DFT results

formula  space group  case  functional  remark  result  measured
Al5Ni4Ti  P4/mmm, #123  (001) biaxial strain, ε = +1%  HSE12  -  computed band-gap energy 0.0 eV  -
iron digermanide (FeGe2)  P42/mnm, #136  -  DFT (r2SCAN)  doubtful: the gap is so narrow that the bands may be inverted  hole eff. mass (directional harmonic avg.) 0.220 m_e  -
C10H9BrClNO2  P21, #4  at a pressure of 2 GPa  DFT (LDA)  -  electron band mass 2.89 m_e  -
Li2MgBr4  Cmmm  -0.8% uniaxial strain along [010]  DFT (PBEsol)  -  strain energy E_s 0.173 meV per atom; uniaxial stress σ (positive in tension) -0.268 GPa  -
α-tungstic oxide  P4/ncc, #130  -  TPSSh  doubtful: the cell's symmetry or starting geometry may have kept it from a lower structure  computed band-gap energy 1.3 eV  WO3 (phase not stated): band gap = 2.7 eV (indirect, approximate)
Zn2Au3AgMg2Sr2  C2, #5  -  DFT (r2SCAN)  -  volume 22 A^3/atom  -
ZrTiS2Se2  P-3m1, #164  -  rVV10  -  average DOS within approximately ±0.2 eV of the Fermi level 0.298 states/eV per atom; Hill-averaged shear modulus G_H 23.29 GPa; isotropic Young's modulus in the Voigt–Reuss–Hill (VRH) scheme 57.95 GPa; elastic stiffness coefficient c11 109.9 GPa; elastic stiffness coefficient c12 24.41 GPa; elastic stiffness coefficient c13 14.29 GPa  -
Cu7W  Fm-3m, #225  cell parameters taken from WCo7  hybrid DFT (HSE06)  -  magnetic moment per atom 0.4 μ_B/atom  -